{"compound": "amorphous InGaZnO4", "system": "O atom (bonded to 1 In, 2 Ga and 1 Zn; 3.07 Å from the defect) at an O vacancy holding one H (charge +1; as H on metal; the missing O was bonded to 1 In, 2 Ga and 1 Zn; nearest metals Zn at 2.0 Å, Ga at 2.2 Å, In at 2.3 Å, Zn at 3.3 Å and Ga at 3.4 Å)", "method": "LAK on r2SCAN geometries", "remark": "such values missed their lab check; a learned potential made the glass; includes a lasting rearrangement of the glass; the sign means little, as η is near 1", "quadrupole coupling C_Q of ¹⁷O [MHz]": 2.49}